Calculated properties

scalar-relativistic ωB97M-V gives an isolated pair of neutral Si and Br atoms (lowest electronic state found, head-on collision, by centre-of-mass energy) (remark: not checked against measurements) a classical turning point at 1 eV of 1.679 Å, a classical turning point at 3 eV of 1.615 Å, a classical turning point at 10 eV of 1.471 Å, a classical turning point at 30 eV of 1.267 Å, a classical turning point at 100 eV of 0.980 Å and a classical turning point at 300 eV of 0.722 Å. r2SCAN-D4//ωB97X-D3(BJ) predicts that the gas-phase dissociative ionization e⁻ + InMe2Br → InMe2 + Br⁺ + 2 e⁻ (remark: not checked against measurements) has a thermodynamic threshold energy at 0 K of 15.61 eV. a collision-limit estimate on r2SCAN-D4//PBE0-D3(BJ) predicts that the gas-phase reaction ScCp2(OtBu) → ScCp2 + OtBu (remark: not checked against measurements) has a log10 of the upper limit to the high-pressure-limit rate constant (s⁻¹) at 200 °C of -27.8, a log10 of the upper limit to the high-pressure-limit rate constant (s⁻¹) at 300 °C of -19.5 and a log10 of the upper limit to the high-pressure-limit rate constant (s⁻¹) at 400 °C of -13.6. rev-vdW-DF2 predicts that PF2 on Si-terminated Mo3Si(110) has a closest P(ads)–Mo(surf) contact of 2.44 Å, a closest P(ads)–Si(surf) contact of 2.66 Å and a d(F–P) in the adsorbate of 1.63 Å. HSE06 on r2SCAN geometries predicts that a Zn atom (neighbours O at 1.94, 1.95, 1.95 and 2.22 Å; nearest metal In at 2.92 Å; 4.21 Å from the defect) at an O vacancy (charge +1; the missing O was bonded to 2 Ga and 2 Zn; nearest metals Ga at 1.6 Å, Zn at 1.9 Å, Zn at 2.4 Å, Ga at 2.4 Å and Zn at 3.5 Å) in amorphous InGaZnO4 (remark: a learned potential made the glass; this form is never the stable one in HSE06) has a s contribution to the local spin moment in the PAW sphere of 0.002 electrons, an atomic p spin population (PAW sphere) of 0.003 electrons and a d contribution to the atomic spin moment inside the PAW sphere of 0.001 electrons. HSE06-D3(BJ)//r2SCAN+rVV10 predicts that H2O adsorbed on a full inhibitor layer of (dimethylamino)trimethylsilane (bound by SiMe3(NMe2) + H* → SiC3H9* + C2H7N; 2.5 per nm²) on amorphous HfO2 with 6.7 OH per nm² (1.19 nm² cell) (remark: r2SCAN+rVV10 missed its lab check on layers' densities and losses; one patch of a glass that a learned potential made) has a molecular ΔE_ads (negative for binding) of -0.88 eV. PBE0-D3(BJ) on r2SCAN+rVV10 geometries predicts that one N2 molecule in normal-density amorphous SiO2 generated by bond switching (min.-energy site, 1 cell, d(center–nearest atom) = 3.13 Å in pristine glass, min. contact d(N···O) = 3.05 Å) (remark: not checked against measurements; the glass is a bond-switching model) has an incorporation energy relative to the isolated gas species (negative if bound) of -0.27 eV. r2SCAN gives the Σ19 (532)[-111] symmetric tilt grain boundary in CsCl-type NiAl (remark: not checked against measurements; may depend on the cell's size) a specific grain boundary energy of 1.061 J/m² and an interface excess volume per area of 0.21 Å. transition-state theory on r2SCAN+rVV10 gives atomic chlorine (one atom) on a freestanding monolayer h-BN nanosheet with a single B-site vacancy (remark: not checked against measurements; rough, by a factor of ten or more; no tunnelling) a common logarithm of the rate per second of passage over the barrier through the sheet, from where it lands, at 25 °C of -27.9, a log10 of the prefactor for crossing the barrier through the sheet in s⁻¹ (from where it lands, 25 °C) of 12.1, a common logarithm of the rate per second of passage over the barrier through the sheet, from where it lands, at 400 °C of -5.6 and a log10 of the prefactor for crossing the barrier through the sheet in s⁻¹ (from where it lands, 400 °C) of 12.2. RPBE on rescaled rev-vdW-DF2 geometries predicts that N at a subsurface interstitial site of Ta(110) (1.6 N atoms/nm², lowest-energy site 2.15–4.3 Å below the surface) (remark: the same calculation in rev-vdW-DF2 missed its lab check on pure metals) has an absorption energy of N relative to NH3(g) − 3/2 H2(g) (negative = exothermic) of -1.31 eV and an energy referenced to nitrogen adsorbed on the surface of 0.42 eV. PBEsol ΔSCF on r2SCAN+rVV10 geometries predicts that a surface N atom (bonded to 3 H and Si; donating an H bond to Cl, donating an H bond to N; 0.1 Å below the adsorbate-free surface's top heavy atom) beside reacted Cl2 (split into Cl (on Si) and Cl (with no bond to the surface)) on Si(100)-(2×1) with one NH2 and one H coadsorbed on each dimer in a non-alternating arrangement along the row (surface coverage 0.85 nm⁻²) (remark: other products may be lower) has an E_B(N 1s) (adsorbate-free surface E_vac = 0, calibrated to one experimental line) of 404.42 eV. optB88-vdW//rev-vdW-DF2 gives the H-transfer step from adsorbed CH2NCH to the Cu(111) surface, CH2NCH* → CH2NC* + H* (remark: the same calculation in rev-vdW-DF2 missed its lab check) a barrier height from the adsorbed reactant to the transition state of 0.93 eV. one-shot HSE06 on r2SCAN+rVV10 orbitals and geometries predicts that a free-standing (100) slab of antipolar orthorhombic (Pbca) ZrO2 with 6 cation layers (indexing cell: 10.1 × 5.3 × 5.1 Å, surface substitution: O → 2 F, count on each face: 2 per 27 Å² cell) (remark: not checked against measurements; the k-mesh can miss a band edge) has an electron affinity E_vac − E_C (bulk E_C, avg. of both faces) of 3.27 eV. RPBE//rev-vdW-DF2 gives the reaction Al(C2H5)* → Al* + C2H5* on Al-terminated Al3Ti(110) a barrier height from the adsorbed reactant to the transition state of 1.23 eV. scalar-relativistic CCSD(T) predicts that an isolated pair of neutral S and Rh atoms (lowest electronic state found, relative to the separate atoms) (remark: not checked against measurements) has an interaction energy at a separation of 0.7 Å of 457.6 eV, an interaction energy at a separation of 0.8 Å of 281.5 eV, an interaction energy at a separation of 0.9 Å of 168.3 eV, an interaction energy at a separation of 1 Å of 100.1 eV, an interaction energy at a separation of 1.1 Å of 59.77 eV and an interaction energy at a separation of 1.2 Å of 35.51 eV. rev-vdW-DF2 predicts that cleavage of bromine from surface-bound SiBrI3, with SiI3 and Br both staying adsorbed, on C54-TiSi2(111) terminated by silicon (remark: not checked against measurements) has a reaction energy with each species adsorbed separately of -1.12 eV.